CsKYInCl6 (R3) by DFT (r2SCAN) => density 2.853 g/cm3, average nearest-neighbor distance 2.823 angstrom, a-axis lattice constant 8.040 angstrom, lattice parameter c 18.35 angstrom, mean bond length between the Y site and its 6 nearest neighbours 2.643 angstrom